With ωB97M-V/SMD//B3LYP-D4 with no outer waters, we obtain for [WO2(C6H5O7)(OH)]2− in water (distorted octahedral, singlet, ligand bound by 1 alcohol O and 2 carboxyl O, protonated at carboxyl O; ligand, in any protonation state: citrate) an energy of the highest occupied molecular orbital of -9.852 eV, an energy of the lowest unoccupied molecular orbital (which may be diffuse) of 0.920 eV, a continuum solvation free energy ΔG_solv of -711.8 kJ mol⁻¹ and a μ (center-of-mass origin) of 3.28 D. Calculations on [Ru(NH2OH)(OH)(H2O)4]2+ (solvent: water) (octahedral, doublet, ligand bound by 1 amine N, protonated at O on N; ligand, in any protonation state: hydroxylamine) with ωB97M-V/SMD//B3LYP-D4 with no outer waters yield an energy of the highest occupied molecular orbital of -9.710 eV, an energy of the lowest unoccupied molecular orbital (which may be diffuse) of -0.787 eV, a continuum solvation free energy ΔG_solv of -956.7 kJ mol⁻¹ and a μ (center-of-mass origin) of 9.40 D. Calculations on [Ru(HO2)(OH)4(H2O)]⁻(aq) (octahedral, triplet, ligand bound by 1 O, protonated at O; ligand, in any protonation state: peroxide) with ωB97M-V/SMD//B3LYP-D4 with no outer waters yield an energy of the highest occupied molecular orbital of -8.838 eV, an energy of the lowest unoccupied molecular orbital (which may be diffuse) of -0.369 eV, a continuum solvation free energy ΔG_solv of -349.2 kJ mol⁻¹ and a μ (center-of-mass origin) of 9.00 D. With ωB97M-V/SMD//B3LYP-D4 with no outer waters, we obtain for [BOF(OH)2]2− in water (tetrahedral, singlet) an energy of the highest occupied molecular orbital of -8.390 eV, an energy of the lowest unoccupied molecular orbital (which may be diffuse) of 0.937 eV, a continuum solvation free energy ΔG_solv of -1059.9 kJ mol⁻¹ and a μ (center-of-mass origin) of 2.94 D. Calculations on [Pt(C2H3N3)(H2O)3]2+ (solvent: water) (square planar, singlet, ligand bound by 1 ring N, protonated at ring N; ligand, in any protonation state: 1,2,4-triazole) with ωB97M-V/SMD//B3LYP-D4 with no outer waters yield an energy of the highest occupied molecular orbital of -10.242 eV, an energy of the lowest unoccupied molecular orbital (which may be diffuse) of 0.304 eV, a continuum solvation free energy ΔG_solv of -857.3 kJ mol⁻¹ and a μ (center-of-mass origin) of 6.87 D. Calculations on [Ca(NH2OH)(H2O)7]2+ (solvent: water) (square antiprismatic, singlet, ligand bound by 1 O on N, protonated at amine N; ligand, in any protonation state: hydroxylamine) with ωB97M-V/SMD//B3LYP-D4 with no outer waters yield an energy of the highest occupied molecular orbital of -10.281 eV, an energy of the lowest unoccupied molecular orbital (which may be diffuse) of 0.331 eV, a continuum solvation free energy ΔG_solv of -828.2 kJ mol⁻¹ and a μ (center-of-mass origin) of 5.20 D. Calculations on [In(NH3)5(H2O)]3+ (solvent: water) (octahedral, singlet) with ωB97M-V/SMD//B3LYP-D4 with no outer waters yield an energy of the highest occupied molecular orbital of -11.372 eV, an energy of the lowest unoccupied molecular orbital (which may be diffuse) of 0.032 eV, a continuum solvation free energy ΔG_solv of -1777.4 kJ mol⁻¹ and a μ (center-of-mass origin) of 1.95 D. Calculations on [Ta(HPO4)(OH)4(H2O)]⁻(aq) (octahedral, singlet, ligand bound by 1 phosphoryl O, protonated at phosphoryl O; ligand, in any protonation state: phosphate) with ωB97M-V/SMD//B3LYP-D4 with no outer waters yield an energy of the highest occupied molecular orbital of -10.047 eV, an energy of the lowest unoccupied molecular orbital (which may be diffuse) of 0.748 eV, a continuum solvation free energy ΔG_solv of -365.2 kJ mol⁻¹ and a μ (center-of-mass origin) of 18.66 D. With ωB97M-V/SMD//B3LYP-D4 with no outer waters, we obtain for the aqueous species Fe(C6H4O2)(H2O)4⁺ (octahedral, sextet, ligand bound by 2 phenolic O; ligand, in any protonation state: catecholate) (remark: a ligand is largely a radical, so the oxidation state is only formal) an energy of the highest occupied molecular orbital of -7.956 eV, an energy of the lowest unoccupied molecular orbital (which may be diffuse) of -1.573 eV, a continuum solvation free energy ΔG_solv of -313.6 kJ mol⁻¹ and a μ (center-of-mass origin) of 11.04 D. Calculations on the aqueous species Ce(C6H4O2)(H2O)7⁺ (tricapped trigonal prismatic, doublet, ligand bound by 2 phenolic O; ligand, in any protonation state: catecholate) with ωB97M-V/SMD//B3LYP-D4 with no outer waters yield an energy of the highest occupied molecular orbital of -7.257 eV, an energy of the lowest unoccupied molecular orbital (which may be diffuse) of 0.335 eV, a continuum solvation free energy ΔG_solv of -415.5 kJ mol⁻¹ and a μ (center-of-mass origin) of 19.87 D. Calculations on the aqueous species Hg(C2H3O2)(H2O)3⁺ (roughly trigonal bipyramidal, singlet, ligand bound by 2 carboxyl O; ligand, in any protonation state: acetate) with ωB97M-V/SMD//B3LYP-D4 with no outer waters yield an energy of the highest occupied molecular orbital of -10.437 eV, an energy of the lowest unoccupied molecular orbital (which may be diffuse) of -0.370 eV, a continuum solvation free energy ΔG_solv of -353.4 kJ mol⁻¹ and a μ (center-of-mass origin) of 11.92 D. Calculations on [Cu(NH3)4(H2O)2]2+ (solvent: water) (octahedral, doublet) with ωB97M-V/SMD//B3LYP-D4 with no outer waters yield an energy of the highest occupied molecular orbital of -9.631 eV, an energy of the lowest unoccupied molecular orbital (which may be diffuse) of -0.034 eV, a continuum solvation free energy ΔG_solv of -829.8 kJ mol⁻¹ and a μ (center-of-mass origin) of 2.56 D. Calculations on aqueous [La(C3H2O4)(H2O)8]⁺ (capped square antiprismatic, singlet, ligand bound by 1 carboxyl O; ligand, in any protonation state: malonate) with ωB97M-V/SMD//B3LYP-D4 with no outer waters yield an energy of the highest occupied molecular orbital of -9.681 eV, an energy of the lowest unoccupied molecular orbital (which may be diffuse) of 0.322 eV, a continuum solvation free energy ΔG_solv of -647.8 kJ mol⁻¹ and a μ (center-of-mass origin) of 33.42 D. With ωB97M-V/SMD//B3LYP-D4 with no outer waters, we obtain for [In(C7H5O2)(H2O)5]2+ (solvent: water) (octahedral, singlet, ligand bound by 1 carboxyl O; ligand, in any protonation state: benzoate) an energy of the highest occupied molecular orbital of -9.600 eV, an energy of the lowest unoccupied molecular orbital (which may be diffuse) of -0.053 eV, a continuum solvation free energy ΔG_solv of -966.8 kJ mol⁻¹ and a μ (center-of-mass origin) of 24.36 D. With ωB97M-V/SMD//B3LYP-D4 with no outer waters, we obtain for the aqueous species ZrF3(H2O)5⁺ (distorted square antiprismatic, singlet) an energy of the highest occupied molecular orbital of -12.188 eV, an energy of the lowest unoccupied molecular orbital (which may be diffuse) of 0.433 eV, a continuum solvation free energy ΔG_solv of -482.0 kJ mol⁻¹ and a μ (center-of-mass origin) of 20.66 D. Calculations on [SnF(OH)3]2− in water (seesaw, singlet) with ωB97M-V/SMD//B3LYP-D4 with no outer waters yield an energy of the highest occupied molecular orbital of -7.595 eV, an energy of the lowest unoccupied molecular orbital (which may be diffuse) of 1.158 eV, a continuum solvation free energy ΔG_solv of -911.9 kJ mol⁻¹ and a μ (center-of-mass origin) of 7.30 D. Calculations on the aqueous [Cu(C3H4N2)(OH)] complex (linear, singlet, ligand bound by 1 ring N, protonated at ring N; ligand, in any protonation state: imidazole) with ωB97M-V/SMD//B3LYP-D4 with no outer waters yield an energy of the highest occupied molecular orbital of -8.851 eV, an energy of the lowest unoccupied molecular orbital (which may be diffuse) of 0.852 eV, a continuum solvation free energy ΔG_solv of -99.1 kJ mol⁻¹ and a molecular electric dipole moment of 13.74 D. Calculations on [Ga(NH3)(H2O)5]3+ (solvent: water) (octahedral, singlet) with ωB97M-V/SMD//B3LYP-D4 with no outer waters yield an energy of the highest occupied molecular orbital of -13.101 eV, an energy of the lowest unoccupied molecular orbital (which may be diffuse) of 0.067 eV, a continuum solvation free energy ΔG_solv of -1970.2 kJ mol⁻¹ and a μ (center-of-mass origin) of 4.71 D. Calculations on the aqueous [Ti(C4H5O4)(OH)3(H2O)] complex (distorted octahedral, singlet, ligand bound by 2 carboxyl O, protonated at carboxyl O; ligand, in any protonation state: succinate) with ωB97M-V/SMD//B3LYP-D4 with no outer waters yield an energy of the highest occupied molecular orbital of -11.040 eV, an energy of the lowest unoccupied molecular orbital (which may be diffuse) of 0.456 eV, a continuum solvation free energy ΔG_solv of -134.1 kJ mol⁻¹ and a molecular electric dipole moment of 12.28 D. Calculations on aqueous [Ta(O2)2(OH)(H2O)3] (distorted dodecahedral, singlet, ligand bound by 4 O; ligand, in any protonation state: peroxide) with ωB97M-V/SMD//B3LYP-D4 with no outer waters yield an energy of the highest occupied molecular orbital of -8.988 eV, an energy of the lowest unoccupied molecular orbital (which may be diffuse) of 0.676 eV, a continuum solvation free energy ΔG_solv of -256.4 kJ mol⁻¹ and a molecular electric dipole moment of 17.34 D. With ωB97M-V/SMD//B3LYP-D4 with no outer waters, we obtain for [MoO2(C6H5O7)(OH)]2− in water (distorted octahedral, singlet, ligand bound by 1 alcohol O and 2 carboxyl O, protonated at carboxyl O; ligand, in any protonation state: citrate) an energy of the highest occupied molecular orbital of -9.805 eV, an energy of the lowest unoccupied molecular orbital (which may be diffuse) of 0.513 eV, a continuum solvation free energy ΔG_solv of -704.0 kJ mol⁻¹ and a μ (center-of-mass origin) of 3.68 D. Calculations on aqueous H2SO3 (singlet, protonated at O ×2; ligand, in any protonation state: sulfite) with ωB97M-V/SMD//B3LYP-D4 with no outer waters yield an energy of the highest occupied molecular orbital of -10.866 eV, an energy of the lowest unoccupied molecular orbital (which may be diffuse) of 1.041 eV, a continuum solvation free energy ΔG_solv of -49.6 kJ mol⁻¹ and a molecular electric dipole moment of 3.36 D. With ωB97M-V/SMD//B3LYP-D4 with no outer waters, we obtain for aqueous [GeF2(OH)4]²⁻ (octahedral, singlet) an energy of the highest occupied molecular orbital of -9.998 eV, an energy of the lowest unoccupied molecular orbital (which may be diffuse) of 0.857 eV, a continuum solvation free energy ΔG_solv of -936.2 kJ mol⁻¹ and a μ (center-of-mass origin) of 5.69 D. With ωB97M-V/SMD//B3LYP-D4 with no outer waters, we obtain for aqueous [SbF4(H2O)]⁻ (distorted square pyramidal, singlet) an energy of the highest occupied molecular orbital of -9.657 eV, an energy of the lowest unoccupied molecular orbital (which may be diffuse) of 1.053 eV, a continuum solvation free energy ΔG_solv of -302.2 kJ mol⁻¹ and a μ (center-of-mass origin) of 9.25 D. Calculations on [Ga(C10H12N2O8)]⁻(aq) (distorted octahedral, singlet, ligand bound by 2 amine N and 4 carboxyl O; ligand, in any protonation state: ethylenediaminetetraacetate) with ωB97M-V/SMD//B3LYP-D4 with no outer waters yield an energy of the highest occupied molecular orbital of -9.832 eV, an energy of the lowest unoccupied molecular orbital (which may be diffuse) of 0.833 eV, a continuum solvation free energy ΔG_solv of -329.6 kJ mol⁻¹ and a μ (center-of-mass origin) of 19.72 D. Calculations on [Co(C2H3N3)(H2O)5]2+ (solvent: water) (octahedral, quartet, ligand bound by 1 ring N, protonated at ring N; ligand, in any protonation state: 1,2,4-triazole) with ωB97M-V/SMD//B3LYP-D4 with no outer waters yield an energy of the highest occupied molecular orbital of -10.487 eV, an energy of the lowest unoccupied molecular orbital (which may be diffuse) of 0.414 eV, a continuum solvation free energy ΔG_solv of -867.8 kJ mol⁻¹ and a μ (center-of-mass origin) of 9.71 D. Calculations on aqueous [MoO2(C2H3O3)(OH)(H2O)] (distorted octahedral, singlet, ligand bound by 1 alcohol OH and 1 carboxyl O, protonated at coordinated alcohol O; ligand, in any protonation state: glycolate) with ωB97M-V/SMD//B3LYP-D4 with no outer waters yield an energy of the highest occupied molecular orbital of -10.711 eV, an energy of the lowest unoccupied molecular orbital (which may be diffuse) of -0.143 eV, a continuum solvation free energy ΔG_solv of -179.2 kJ mol⁻¹ and a molecular electric dipole moment of 14.86 D. With ωB97M-V/SMD//B3LYP-D4 with no outer waters, we obtain for aqueous C4H16N3³⁺ (singlet, protonated at amine N ×3; ligand, in any protonation state: diethylenetriamine) an energy of the highest occupied molecular orbital of -13.125 eV, an energy of the lowest unoccupied molecular orbital (which may be diffuse) of 0.851 eV, a continuum solvation free energy ΔG_solv of -1824.6 kJ mol⁻¹ and a μ (center-of-mass origin) of 3.74 D. With ωB97M-V/SMD//B3LYP-D4 with no outer waters, we obtain for aqueous [TiCl2(H2O)4]²⁺ (octahedral, singlet) an energy of the highest occupied molecular orbital of -11.559 eV, an energy of the lowest unoccupied molecular orbital (which may be diffuse) of -2.320 eV, a continuum solvation free energy ΔG_solv of -993.5 kJ mol⁻¹ and a μ (center-of-mass origin) of 17.76 D. Calculations on aqueous [Co(C5H10NO2S)(H2O)3]⁺ (octahedral, quartet, ligand bound by 1 amine N, 1 carboxyl O and 1 thioether S; ligand, in any protonation state: L-methioninate) with ωB97M-V/SMD//B3LYP-D4 with no outer waters yield an energy of the highest occupied molecular orbital of -8.866 eV, an energy of the lowest unoccupied molecular orbital (which may be diffuse) of 0.519 eV, a continuum solvation free energy ΔG_solv of -392.0 kJ mol⁻¹ and a μ (center-of-mass origin) of 19.12 D. With ωB97M-V/SMD//B3LYP-D4 with no outer waters, we obtain for [Ba(C2H4O7P2)(H2O)6]2− in water (distorted capped square antiprismatic, singlet, ligand bound by 3 phosphoryl O, protonated at alcohol O; ligand, in any protonation state: 1-hydroxyethane-1,1-diphosphonate) an energy of the highest occupied molecular orbital of -8.884 eV, an energy of the lowest unoccupied molecular orbital (which may be diffuse) of 0.395 eV, a continuum solvation free energy ΔG_solv of -1245.7 kJ mol⁻¹ and a μ (center-of-mass origin) of 44.32 D. With ωB97M-V/SMD//B3LYP-D4 with no outer waters, we obtain for [In(NH2OH)2(H2O)4]3+ (solvent: water) (octahedral, singlet, ligand bound by 2 O on N, protonated at amine N ×2; ligand, in any protonation state: hydroxylamine) an energy of the highest occupied molecular orbital of -11.208 eV, an energy of the lowest unoccupied molecular orbital (which may be diffuse) of -0.100 eV, a continuum solvation free energy ΔG_solv of -1835.0 kJ mol⁻¹ and a μ (center-of-mass origin) of 9.30 D.